Computed values

orthorhombic Zr₂WSi₆ [C222, #21]; SevenNet-0 (machine-learned potential); volume: 15.4 Å³ per atom
orthorhombic Ge₃N₂O₃ [Cmcm, #63]; Hartree-Fock+SOC (remark: doubtful: it relaxed to a cell whose proportions differ from the given one's by over 8%); bulk modulus: 229 GPa
Ba5In [P4/mmm], -2.4% biaxial strain in the (100) plane; GGA-PBEsol; lowest optical phonon at the zone centre (negative if imaginary): 24.68 cm⁻¹
trigonal Nb₃C₂ [P-3m1, #164]; DFT-LDA; density of states within about 0.2 eV of the Fermi level: 0.548 states/eV per atom
BaCaSn2Te4 [P2/m]; GGA-PBEsol (remark: doubtful); static permittivity: 39.3
cubic MgPtIn [F-43m, #216]; r²SCAN; lattice constant a: 6.320 Å; density: 8.795 g/cm³; mean distance to the nearest neighbour: 2.736 Å; mean distance from Mg to its 4 nearest neighbours: 2.736 Å
triclinic ordered ZnSn₀.₇₅Ge₀.₂₅N₂ [P1, #1], P = 15 GPa; HSE; lattice constant a: 5.249 Å; lattice constant b: 5.606 Å; lattice constant c: 6.487 Å; density: 6.979 g/cm³; mean distance to the nearest neighbour: 1.936 Å; shortest distance from Ge to its first shell of neighbours: 1.827 Å
orthorhombic ordered PbSe₀.₆Te₀.₄ [Immm, #71], P = 4 GPa; MACE-MPA-0 (machine-learned potential); volume: 29.8 Å³ per atom